{"compound": "CV₂", "space_group": "P-3m1, #164", "system": "applied [0001]–[1-100] shear of +1.8%", "method": "GGA-PBEsol", "remark": "without LO-TO splitting", "highest phonon wavenumber at q = 0 (without LO–TO splitting) [1/cm]": 705}
{"compound": "MoAl₂", "space_group": "Cmcm, #63", "method": "LDA", "remark": "doubtful: it includes the strain energy of another functional's geometry", "ΔH_f [eV atom⁻¹]": -0.28}
{"compound": "ordered Ta₀.₅Nb₁.₅Ru", "space_group": "Amm2, #38", "method": "MACE-MPA-0 (machine-learned potential)", "isotropic shear modulus μ (Hill approximation) [GPa]": 61.93, "Hill-averaged Young's modulus [GPa]": 171.1, "highest Γ-point phonon frequency of the simulation cell [1/cm]": 242.6, "E_mix (ref. Ta₂Ru and Nb₂Ru, both I4/mmm) [meV atom⁻¹]": -6.089, "isotropic Poisson ratio (VRH)": 0.381, "polycrystalline longitudinal sound velocity [km s⁻¹]": 5.409}
{"compound": "In2AlBAs4", "space_group": "Amm2", "method": "r²SCAN", "theoretical band gap [eV]": 0.00}
{"compound": "Mg₄YSc₃Ir₂", "space_group": "Amm2, #38", "method": "vdW-DF-cx", "density of states within about 0.2 eV of the Fermi energy [states/eV per atom]": 0.519}
{"compound": "CdZn3O4", "space_group": "R3m", "system": "-1.6% biaxial strain in the (11-20) plane", "method": "SevenNet-l3i5 (machine-learned potential)", "strain energy E_s [meV atom⁻¹]": 3.881, "mean in-plane stress (negative in compression) [GPa]": -2.843}
{"compound": "zinc fluosilicate (ZnSiF₆)", "space_group": "Fm-3m, #225", "method": "GGA-PBEsol", "remark": "without LO-TO splitting", "highest phonon wavenumber at q = 0 (without LO–TO splitting) [1/cm]": 719}
{"compound": "La2AuO2", "space_group": "I4/mmm", "method": "r²SCAN", "volume [A^3/atom]": 21.2}
{"compound": "ZrTe2", "space_group": "P63mc", "system": "on the lattice of TiTe2", "method": "LDA", "theoretical band gap [eV]": 0.00}
{"compound": "InGaPSb", "space_group": "P3m1, #156", "system": "biaxially strained by -2% in the (0001) plane", "method": "r²SCAN", "theoretical band gap [eV]": 0.00}
{"compound": "MgNb2O6", "space_group": "Amm2", "method": "MACE-MPA-0 (machine-learned potential)", "isotropic shear modulus μ (Hill approximation) [GPa]": 14.21, "Hill-averaged Young's modulus [GPa]": 38.68, "isotropic Poisson ratio (VRH)": 0.361, "polycrystalline longitudinal sound velocity [km s⁻¹]": 4.524, "shear sound speed (polycrystalline) [km s⁻¹]": 2.108, "θ_D^el [K]": 271.3}
{"compound": "Au₄Al", "space_group": "Cmmm, #65", "method": "GAM", "theoretical band gap [eV]": 0.00, "experimental value": "Au4Al (cubic): band gap = 0 eV (metallic, no gap)"}
{"compound": "Zr4AgAl3", "space_group": "Pmmm", "method": "GGA-PBEsol", "bulk resistivity at room temperature [μΩ-cm]": 33.6}
{"compound": "NaIn3", "space_group": "I4/mmm", "method": "WC", "density of states within about 0.2 eV of the Fermi energy [states/eV per atom]": 0.427, "mean Fermi velocity ⟨v_F⟩ [10⁵ m/s]": 10.12}
{"compound": "HfAuAl", "space_group": "F-43m, #216", "method": "SCAN", "ΔH_f [eV atom⁻¹]": -0.81}
{"compound": "Y₃Fe₂Cd", "space_group": "P4/mmm, #123", "method": "HSE", "theoretical band gap [eV]": 0.00}